DFT results

ThAgPO, (100) film, about 8 Å thick (on the ordered crystal's own axes), with Zr for the outermost Th by PBEsol -> electron affinity 3.79 eV
SnGeO4 (space group Cmmm), (010) surface, t_film = 6.6 Å by LDA -> electron affinity 6.72 eV
orthorhombic MgSiN2 (space group Pna2_1), (100) surface, t_film = 13.2 Å by PBE0@PBE -> electron affinity 1.82 eV
TiGeO4 (space group Cmmm), (010) surface, t_film = 9.6 Å by PBEsol -> electron affinity 6.69 eV
Al5P2As3 (space group I-4m2), (100) surface, t_film = 5.9 Å by PBEsol -> electron affinity 5.20 eV
As2Se3 (space group R-3m), 2D sheet, thickness 1 layer by LDA -> electron affinity 4.89 eV
SnGeS2Se2 (space group P2/m), 2D sheet, thickness 1 layer by r2SCAN+D3(BJ) -> electron affinity 5.61 eV
InAlN2 (space group P3m1), (11-20) surface, t_film = 8.3 Å by PBEsol+D3 -> electron affinity 4.25 eV
MgZnSSe (space group R3m), (11-20) surface, t_film = 8.1 Å by WC -> electron affinity 3.64 eV
ε-GaSe, 2D sheet, 4-layer by PBE+D3(BJ) -> electron affinity 4.07 eV [expt.: GaSe (phase not stated): electron affinity 3.35 eV]
GeBi2Se2Te2 (space group R-3m), (10-11) surface, t_film = 3.6 Å by optB88-vdW -> electron affinity 4.37 eV
Janus SnSSe (space group P3m1), sheet, 2 layers by r2SCAN+rVV10 (remark: doubtful) -> electron affinity 5.60 eV
In2AlNP2 (space group P3m1), (11-20) surface, 5.8 Å film by LDA -> electron affinity 4.72 eV
PbO (space group P4/nmm), 2D sheet, thickness 1 layer by rVV10 -> electron affinity 2.25 eV
rutile GeO2 (space group P42/mnm), (100) surface, 20.1 Å film by LDA -> electron affinity 6.33 eV
HfZrS4 (space group C2/m), 2D sheet, thickness 1 layer by HSE06@PBE -> electron affinity 4.74 eV
Li2TaSbO6 (space group R-3), (11-20) surface, t_film = 5.2 Å by PBE -> electron affinity 4.15 eV
zinc-blende InP (space group F-43m), (110) surface, 16.8 Å film by PBE -> electron affinity 4.28 eV [expt.: electron affinity 4.38 eV (single crystal, (110) face, photoelectric threshold minus gap)]
Si3CGe2 (space group Imm2), (100) surface, t_film = 3.6 Å by PBEsol -> electron affinity 4.26 eV
GeSi2N4 (space group P2_1/m), (010) surface, t_film = 7.4 Å by PBE0@PBE -> electron affinity 3.99 eV
Ga4AlAs5 (space group R3m), (11-20) surface, t_film = 8.1 Å by optB88-vdW -> electron affinity 3.92 eV
CdInAlO4 (space group R3m), (11-20) surface, t_film = 6.6 Å by PBE -> electron affinity 4.59 eV
Hf3Se5Te (space group R3), sheet, 1 layer by HSE06@PBE -> electron affinity 4.53 eV
AlInO3 (space group P6_3/mmc), (10-10) surface, t_film = 8.5 Å by PBEsol -> electron affinity 4.37 eV